Simulation summary

compound & symmetry & case & method & lowest optical phonon at the zone centre (negative if imaginary) [cm⁻¹] \\
\hline
SrIrZn₂ & R3m & - & HSE06 & 64.27 \\
In3AlAs2Sb2 & Cmm2 & +1% uniaxial strain along [010] & SevenNet-l3i5 (machine-learned potential) & 41.48 \\